First-principles data

With DFT-PBEsol, we obtain for As1 N2 Si1 Ti4 [P6̄m2] (same cell size and shape as Ti₄AuSiN₂) a basal-plane resistivity due to electron-phonon scattering at room temperature of 20.60 micro-ohm cm, a ρ_ph(300 K) along c of 68.39 micro-ohm cm, an electron-phonon coupling parameter of 0.611 and a mean free path of electrons at room temperature of 4.079 nm.
With DFT (r2SCAN), we obtain for Hf1 Si1 Ti1 [P6̄2m] a basal-plane resistivity due to electron-phonon scattering at room temperature of 58.09 micro-ohm cm, a ρ_ph(300 K) along c of 13.52 micro-ohm cm, an electron-phonon coupling parameter of 0.184 and a mean free path of electrons at room temperature of 8.657 nm.